Calculated properties

crystal & functional & remark & standard deviation over sites beside voids of the energy as two hydroxyls less that as the whole molecule [eV] \\
\hline
one absorbed water molecule (undissociated or split into a hydroxyl pair) in an amorphous oxide with cation ratio In:Ga:Zn = 1:1:4 & HISS & a learned potential made the glass; not checked against measurements, and a related check on crystals missed & 0.69 \\